Calculated properties

crystal & case & measured & functional & computed band gap [eV] \\
\hline
cubic TiBaO₃ & biaxial ε∥ = +1%, (001) plane & unstrained TiBaO3 (Pm-3m): band gap = 3.41 eV (thermal gap from high-temperature equilibrium conductivity (above 600 C), conductivity minimum vs PO2) & B3LYP & 3.25 \\